First-principles data

formula & space group & system & method & result \\
\hline
GaTi2 (10-10) surface & P63/mmc & t_film = 11.6 Å & GGA-PBEsol & mean distance to the nearest neighbour 2.590 Å; distance between the film's outermost nuclei 10.36 Å; shortest distance between two atoms 2.548 Å \\
ZrTi2N3 & I4/mmm & (110) surface, 6.6 Å film & GGA-PBE & mean distance to the nearest neighbour 2.083 Å; distance between the film's outermost nuclei 4.665 Å; shortest distance between two atoms 1.994 Å \\
BN & P-6m2 & nanosheet, 2 monolayers & rev-vdW-DF2 & mean distance to the nearest neighbour 1.449 Å; height between the outermost atoms 3.286 Å; mean spacing of the layers 3.285 Å \\
Cu2WP2Cl2 & Fmm2 & sheet, 1 layer & r2SCAN+D3(BJ) & mean distance to the nearest neighbour 2.266 Å; height between the outermost atoms 2.772 Å; lattice constant a 7.352 Å; lattice constant b 8.054 Å \\
3R-NbS2 & - & nanosheet, 3 monolayers & PBE+D3(BJ) & mean distance to the nearest neighbour 2.467 Å; height between the outermost atoms 14.99 Å; mean spacing of the layers 5.927 Å \\
alpha-CdSO4 & Pmn21 & (100) surface, 16.3 Å film & GGA-PBEsol & mean distance to the nearest neighbour 1.609 Å; distance between the film's outermost nuclei 15.40 Å; shortest distance between two atoms 1.472 Å \\
CuPt-ordered InGaSb2 & R3m & (11-20) surface, 9.1 Å film & GGA-PBE & mean distance to the nearest neighbour 2.731 Å; distance between the film's outermost nuclei 7.741 Å; shortest distance between two atoms 2.677 Å \\
Al2Ga3P5 (1 0 0) surface & I-4m2 & t_film = 3.9 Å & GGA-PBE & mean distance to the nearest neighbour 2.307 Å; distance between the film's outermost nuclei 2.874 Å; shortest distance between two atoms 2.299 Å \\
Cd3S2Se2Zn (0 1 0) surface & Cm & t_film = 10.3 Å & GGA-PBEsol & mean distance to the nearest neighbour 2.428 Å; distance between the film's outermost nuclei 8.801 Å; shortest distance between two atoms 2.244 Å \\
rutile O2W (0 0 1) surface & P42/mnm & t_film = 5.4 Å & GGA-PBE & mean distance to the nearest neighbour 1.912 Å; distance between the film's outermost nuclei 3.919 Å; shortest distance between two atoms 1.889 Å \\
LiNaO4 (1 1 0) surface & P2/m & t_film = 7.6 Å & GGA-PBEsol & mean distance to the nearest neighbour 1.622 Å; distance between the film's outermost nuclei 6.008 Å; shortest distance between two atoms 1.338 Å \\
CHf2N (1 1 0) surface & P4/mmm & t_film = 6.8 Å & GGA-PBEsol & mean distance to the nearest neighbour 2.221 Å; distance between the film's outermost nuclei 4.690 Å; shortest distance between two atoms 2.155 Å \\
AlGa (1 0 0) surface & Cmmm & t_film = 14.2 Å & GGA-PBEsol & mean distance to the nearest neighbour 2.856 Å; distance between the film's outermost nuclei 12.34 Å; shortest distance between two atoms 2.831 Å \\
HfO4Sn (0 1 0) surface & Cmmm & t_film = 10.2 Å & GGA-PBEsol & mean distance to the nearest neighbour 2.017 Å; distance between the film's outermost nuclei 9.516 Å; shortest distance between two atoms 1.966 Å \\
Hg3SeTe4Zn2 (0 1 0) surface & Cm & t_film = 4.5 Å & GGA-PBE & mean distance to the nearest neighbour 2.606 Å; distance between the film's outermost nuclei 2.954 Å; shortest distance between two atoms 2.393 Å \\
O6Pb2TaY (0 1 0) surface & Amm2 & t_film = 6.2 Å & GGA-PBE & mean distance to the nearest neighbour 2.065 Å; distance between the film's outermost nuclei 5.193 Å; shortest distance between two atoms 1.775 Å \\
B2 AlRh (1 1 0) surface & - & t_film = 8.5 Å & GGA-PBE & mean distance to the nearest neighbour 2.554 Å; distance between the film's outermost nuclei 6.471 Å; shortest distance between two atoms 2.514 Å \\
Ba2Sn & Pnma & (010) surface, 8.5 Å film & GGA-PBE & mean distance to the nearest neighbour 3.421 Å; distance between the film's outermost nuclei 6.874 Å; shortest distance between two atoms 3.362 Å \\
KLiZnS2 & I-4m2 & (100) surface, 3.9 Å film & GGA-PBEsol & mean distance to the nearest neighbour 2.412 Å; shortest distance between two atoms 2.225 Å \\
AgF2Li (1 0 0) surface & Pmn21 & t_film = 4.7 Å & GGA-PBE & mean distance to the nearest neighbour 1.950 Å; distance between the film's outermost nuclei 3.345 Å; shortest distance between two atoms 1.808 Å \\
GeSnTe2 (0 1 0) surface & Cm & t_film = 6.5 Å & GGA-PBEsol & mean distance to the nearest neighbour 2.752 Å; distance between the film's outermost nuclei 4.278 Å; shortest distance between two atoms 2.566 Å \\
AlTi (0 1 0) surface & C2/m & t_film = 10.2 Å & GGA-PBEsol & mean distance to the nearest neighbour 2.685 Å; distance between the film's outermost nuclei 8.695 Å; shortest distance between two atoms 2.624 Å \\
CeLaMg2 (1 1 0) surface & Fm-3m & t_film = 5.4 Å & GGA-PBEsol & mean distance to the nearest neighbour 3.167 Å; distance between the film's outermost nuclei 3.662 Å; shortest distance between two atoms 3.120 Å \\
chalcopyrite AgGaSe2 (1 1 0) surface & - & t_film = 4.3 Å & GGA-PBE & mean distance to the nearest neighbour 2.426 Å; distance between the film's outermost nuclei 3.323 Å; shortest distance between two atoms 2.380 Å \\
lacunar spinel GaS8V4 (0 0 1) surface & F-43m & t_film = 4.9 Å & GGA-PBE & mean distance to the nearest neighbour 2.301 Å; distance between the film's outermost nuclei 2.845 Å; shortest distance between two atoms 2.265 Å \\
CoGe6NiRu (1 1 0) surface & Imm2 & t_film = 6.6 Å & GGA-PBEsol & mean distance to the nearest neighbour 2.419 Å; distance between the film's outermost nuclei 4.782 Å; shortest distance between two atoms 2.389 Å \\
RhBi & - & (10-10) film, about 7 Å thick, with Sn for the outermost Bi & GGA-PBE & mean distance to the nearest neighbour 2.689 Å; height between the outermost atoms 5.211 Å; distance from a replaced site to the nearest atom of the rest of the film 2.661 Å \\
Al2CuRu (1 1 0) surface & Cmme & t_film = 4.3 Å & GGA-PBEsol & mean distance to the nearest neighbour 2.480 Å; distance between the film's outermost nuclei 2.405 Å; shortest distance between two atoms 2.430 Å \\
MgCd2S3 & Pmn21 & (100) surface, 4.1 Å film & r²SCAN & mean distance to the nearest neighbour 2.414 Å; distance between the film's outermost nuclei 2.505 Å; shortest distance between two atoms 2.360 Å \\
C54 Si2Ti (0 0 1) surface & Fddd & t_film = 17.0 Å & GGA-PBEsol & mean distance to the nearest neighbour 2.511 Å; distance between the film's outermost nuclei 14.91 Å; shortest distance between two atoms 2.489 Å \\
LiBeAs & P4/nmm & (001) surface, 18.2 Å film & LDA & mean distance to the nearest neighbour 2.408 Å; distance between the film's outermost nuclei 16.12 Å; shortest distance between two atoms 2.297 Å \\
monoclinic Ni3Se4 (0 0 1) surface & - & t_film = 5.3 Å & GGA-PBEsol & mean distance to the nearest neighbour 2.208 Å; distance between the film's outermost nuclei 4.471 Å; shortest distance between two atoms 2.166 Å \\